We ran HSE06 on Ba2AuN (P-3m1) and found that its calculated band gap is 0.91 eV.
When antiperovskite Pr3InN (Pm-3m) is calculated with PBE (remark: 4f moments left out), the net magnetic moment is 0.00 μB/atom.
We ran r2SCAN linear response on IrLi$_{4}$O$_{4}$ (#47) (transition: Néel) and found that its Curie-Weiss temperature by linear response is -467 K, its magnon bandwidth by linear response is 201 meV and its magnon speed by linear response is 112.4 km/s.
When RuCrSr$_{3}$O$_{7}$ (#107) is calculated with r2SCAN, the volume is 12.8 Å³/atom.
When PdMnF$_{6}$ (#87) is calculated with r2SCAN+U, the volume is 14.3 Å³/atom.
We ran HSE06 on BeLiSi$_{3}$N$_{5}$ (#4) and found that its volume is 9.0 Å³/atom.
We ran RPBE on PaB$_{12}$ (#225) (compare: mixture) and found that its volume in RPBE is 8.24 Å³ per atom and its formation energy in RPBE is -0.302 eV per atom.
When CuSiO$_{2}$F$_{2}$ (#63) is calculated with r2SCAN, the volume is 12.0 Å³/atom.
When MgAg$_{2}$O$_{4}$ (#2) is calculated with r2SCAN, the volume is 12.6 Å³/atom.
We ran r2SCAN+U on Fe$_{2}$MoO$_{6}$H (#1) and found that its formation energy is -1.63 eV/atom.
When Cs$_{2}$GeBr$_{2}$Cl$_{2}$ (#139) is calculated with r2SCAN, the net magnetic moment is 0.00 μB/atom.
When Ta$_{6}$ZrB$_{4}$C$_{5}$ (#160) is calculated with r2SCAN, the formation energy is -0.75 eV/atom.